Crystal & Case & Theory & Remark & Result \\
\hline
c-Si & substitutional beryllium (Be$_{Si}$), most stable configuration of each charge state & HSE06 hybrid DFT & - & elastic dipole P at charge -2, Fermi level at the valence band maximum, with P$_{ij}$ = P δ$_{ij}$ (positive for expansion of the host) -4.6 eV \\
(100) surface of θ (C2/m) Al2O3 & bare, lowest termination found & r2SCAN+rVV10 & not checked against measurements & surface energy 1.00 J/m² \\
C_i at the Al$_{3}$Sc(111)/TiN(111) CSL interface (N-terminated TiN) & area per solute 0.87 nm², supercell with 1:4 surface cells, rotation angle 0°, in-plane strains in TiN of -3.4% and -3.4% & GGA-PBEsol & the same calculation in r2SCAN missed its lab check; an idealized interface, with no sites tried inside the TiN; the conductor would break within itself first & Rice-Wang change in work of separation per solute atom, solute on the Al$_{3}$Sc fracture surface (negative if embrittling) -0.76 eV \\
low-density a-InGaZnO$_{4}$ model with ρ = 5.24 g·cm⁻³ & O atom (bonded to 2 Ga and 1 Zn; 3.52 Å from the defect) at an O vacancy holding one H (charge -1; as H on metal; the missing O was bonded to 1 In and 2 Zn; nearest metals Zn at 1.9 Å, In at 2.4 Å, Zn at 2.8 Å, Ga at 3.2 Å and Ga at 3.4 Å) & LAK on r2SCAN geometries & such values missed their lab check; a learned potential made the glass; metals trap two of the electrons, and in HSE06 such forms are almost never as stable as charge +1 & nuclear quadrupole coupling constant C_Q of ¹⁷O 3.73 MHz \\
($\bar{1}$11)-oriented monoclinic HfO$_{2}$ after surface hydroxylation (2.3 × 10¹⁴ terminal and 2.3 × 10¹⁴ bridging OH groups/cm²) & F atom (bonded to 3 Hf of the surface) of reacted NF3 (split into FN (on O) and 2 × F (on Hf)), adsorbed at a surface density of 0.76 × 10¹⁴ per cm² & PBEsol ΔSCF on r2SCAN+rVV10 geometries & its lab check passed, but had no case like this; other products may be lower & F 1s binding energy (referenced to the vacuum level of the adsorbate-free surface, calibrated to one measured line) 690.55 eV \\
zinc-blende SiGe & germanium self-interstitial (Ge$_{i}$), ordered alloy, total magnetic moment 1 μB for q = +1 and 0 μB for q = 0, metastable configuration for q = +1 & HSE06 + one-dimensional multiphonon theory & one charge is never the lowest (negative U); the same atoms are lower as another defect; one vibration describes it poorly; such values missed their lab check badly, and real capture can be far faster & σ$_{p}$(T = 300 K) for direct multiphonon capture of a hole at a defect of charge 0 3.5e-15 cm²; σ$_{p}$(T = 150 K) for direct multiphonon capture of a hole at a defect of charge 0 1.5e-15 cm²; σ$_{p}$(T = 450 K) for direct multiphonon capture of a hole at a defect of charge 0 4.1e-15 cm²; hole capture coefficient C$_{p}$ at 300 K by direct multiphonon capture, initial charge state 0 6.1e-08 cm³/s; activation energy of the hole capture cross section near 300 K for charge state 0 0.02 eV \\
wurtzite AlN with 33.3% Lu on the cation sublattice & (0001) film, biaxial strain ε = +1%, one quasi-random cation arrangement in an Al$_{32}$Lu$_{16}$N$_{48}$ cell & GGA-PBEsol & not checked against measurements & piezoelectrically stiffened longitudinal sound velocity along the c axis 6.33 km s⁻¹ \\
ZrO$_{2}$ in the tetragonal P42/nmc phase with 12.5% titanium substitution on the cation sublattice & stress-free, Zr$_{28}$Ti$_{4}$O$_{64}$ SQS supercell, one configuration & HSE06 hybrid DFT & not checked against measurements; the tetragonal cell is distorted, and is tetragonal only on average & shortest pseudocubic lattice parameter 5.048 Å; intermediate edge length of the pseudocubic cell 5.060 Å; longest pseudocubic axis 5.248 Å \\
isolated slab with 5 metal-atom layers built from bulk P21/c ZrO$_{2}$ in the (111) orientation & each face losing 1 O per 49 Å² and gaining 2 F for every O lost & PBEsol on r2SCAN+rVV10 geometries & not checked against measurements & surface energy σ (mean of both faces, relative to the crystal and free HF and H2O at 0 K) 0.59 J m⁻²; energy above the monoclinic bulk (space group P21/c), with HF and H$_{2}$O referenced to the free molecules at 0 K 183.4 meV per cation; reaction energy relative to the bare film per O replaced by 2 F, consuming HF and releasing H$_{2}$O (negative if favorable) -2.122 eV; unsigned vacuum potential jump ΔV$_{vac}$ between opposite faces 0.00 eV \\
polar orthorhombic HfO$_{2}$ with Si substituting for 6.25% of the cations & coherent with the (111) plane of the polar phase at +2% biaxial strain, in its own most stable orientation, one SQS supercell (Hf$_{30}$Si$_{2}$O$_{64}$) & r2SCAN+rVV10 & not checked against measurements; the polar phase is strongly distorted; the best-oriented polar phase is strongly distorted & energy relative to the polar o-phase (Pca2_1) film 0.0 meV per formula unit \\
gaseous dimethyl disulfide (Me2S2) & C atom (bonded to 3 H and S; one of 2 alike), isolated-molecule calculation & PBEsol ΔSCF on r2SCAN+rVV10 geometries & - & C 1s BE (vs. E$_{vac}$, one-point calibration to experiment) 291.08 eV; C 1s BE shift from C with 4 bonded H neighbors in CH$_{4}$ vapor 0.24 eV \\
surface reaction CHNH$_{2}$(ads) → CHNH(ads) + H(ads) on ScSi(010) with mixed Sc/Si termination (c < a < b) & - & rev-vdW-DF2 & not checked against measurements & reaction energy E$_{rxn}$, non-interacting separate adsorbates -0.76 eV \\